DFT results

compound, symmetry, case, functional, remark, result
monoclinic HfO2, P21/c, "N dopant on an O site adjacent to a Zr dopant on a Hf site, charge +2, spin 1/2, on the O site with 3 Hf at a mean 2.08 Å, about C1 symmetry, nucleus: O with 1 N at 1.38 Å, 2 Hf at 2.26 to 2.28 Å and 1 Zr at 2.28 Å, 1.38 Å from the atom with the most spin", r2SCAN on HSE06 geometries, in a test radical the isotropic part was over 25% off the all-electron value, isotropic part of the ¹⁷O hyperfine tensor -24.2 MHz; ¹⁷O anisotropic HFCC A_aniso (A∥ = A_iso + 2A_aniso) -21.5 MHz
alpha-Al2O3, R-3c, "Ga dopant on an Al site adjacent to a La dopant on an Al site, charge +2, spin 1, about C1 symmetry, nucleus: O with 4 Al at 1.85 to 2.00 Å, 2.51 Å from the atom with the most spin", HSE06, -, isotropic part of the ¹⁷O hyperfine tensor -3.91 MHz; ¹⁷O anisotropic HFCC A_aniso (A∥ = A_iso + 2A_aniso) -4.76 MHz; eQV_zz/h at the ¹⁷O nucleus 1.83 MHz; η_Q 0.70; spin-up minus spin-down electron count in the atom's Voronoi cell 0.052 electrons; integrated s spin density inside the atomic PAW sphere 0.001 electrons